DFT results

We ran DD-RSH-CAM on a bismuth-for-aluminum substitution in ordered Sc0.125Al0.875N [Cm] (an ordered alloy, on the 2a site with 4 N neighbours at a mean 1.91 Å) (remark: a charge may not be stable; a further charge may be stable) and found that its lowest stable charge state is -4 e.
We ran HSE06 on an Ag_Ta center in tantalum(V) nitride [Cmcm, #63] (Wyckoff position 8f, coordinated by 6 N at 2.09 Å on average) (remark: a further charge may be stable) and found that its lowest stable charge state is -4 e.
When a Re_Al center in AlIn3As4 [P-43m, #215] (atomically ordered alloy) is calculated with r2SCAN+rVV10 with HSE06 band edges, the lowest stable charge state is 0.00 e.
When a Rh_Be center in wurtzite beryllium oxide [P63mc, #186] is calculated with DD-RSH-CAM (remark: a further charge may be stable), the lowest stable charge state is -3 e.